Simulation summary

hexagonal lanthanum zirconium phosphide La$_{3}$ZrP$_{5}$ [P6$_{3}$/mcm, no. 193] | r²SCAN | mean Bader basin volume (La) 20.7 Å³ | mean Bader basin volume (Zr) 13.1 Å³ | mean Bader basin volume (P) 25.4 Å³